{"formula": "Ir_4 cluster on 1L-MoS₂", "case": "without surface reaction", "xc": "GGA-PBEsol", "remark": "the same calculation in r2SCAN+rVV10 missed its lab check", "energy of the heaped or upright form less the flat-lying form [eV]": -0.83}
{"formula": "diamond cubic elemental silicon", "sg": "Fd3̄m", "case": "O-Se pair (Oᵢ–Se_Si), charge 0, atom: Si with 1 O at 1.61 Å, 2 Si at 2.32 Å and 1 Se at 2.43 Å, 1.6 Å from the defect", "xc": "r2SCAN ΔSCF", "remark": "such values missed their lab check; one k-point can split like atoms by about 0.3 eV; the frozen core may make Si's shifts 10 to 20% too large", "ΔEB(Si 2p) relative to the perfect crystal [eV]": 1.10, "initial-state component of the silicon 2p XPS chemical shift, referenced to the defect-free host [eV]": 1.14, "core-hole screening component of the silicon 2p XPS chemical shift vs. the defect-free crystal [eV]": -0.04}
{"formula": "4H-carborundum", "case": "C vacancy defect (Vac_C), 4H phase, q = -2, C lattice site with 4 C–Si distances of 1.89 Å", "xc": "r2SCAN meta-GGA", "remark": "the vacancy's electrons may be shared out unevenly", "net atomic charge from Bader analysis for one Si atom 3.2 Å from the center of the defect [e]": 2.73}
{"formula": "indium gallium zinc oxide", "sg": "P2/m", "case": "Si-N pair (Si_Ga–N_O), ordered cation arrangement, most stable geometry at each charge q", "xc": "r2SCAN meta-GGA", "remark": "one charge would lose its carrier to a band; not checked against measurements", "transition level ε(+/2+) measured from the VBM [eV]": -0.53, "shift per unit pressure of the (+2/+1) defect level measured from the valence band edge, ET − EV [meV/GPa]": -34, "d[EC − ε(+2/+1)]/dP [meV/GPa]": 54}